Computed values

| Formula | Space group | System | Functional | Result |
|---|---|---|---|---|
| SiSn | #51 | pressurized to 2 GPa | r²SCAN0 | volume 25.8 Å³ per atom |
| PbMgSnS3 | #44 | - | mBEEF | calculated smallest direct gap 1.308 eV |